* F-terminated monoclinic HfO2(001) (7.6 bridging F/nm²), surface Hf atom (bonded to 4 O and 2 F, and to Cl of the adsorbate; 1.0 Å below the adsorbate-free surface's top heavy atom) beside intact adsorbed SiMe3Cl, at a coverage of 0.95/nm²: r2SCAN ΔSCF on r2SCAN+rVV10 geometries (remark: its lab check passed, but had no case like this; one of several forms of this termination; the surface is metastable, as it has a lower form; at best metastable, as a reacted form is lower; less sure for a transition metal in a compound) core-level Hf 4f7/2 binding-energy shift (relative to the substrate's own line) 0.12 eV, initial-state part of the Hf 4f7/2 shift (relative to the substrate's own line) -0.10 eV, final-state (screening) part of the Hf 4f7/2 shift (relative to the substrate's own line) 0.22 eV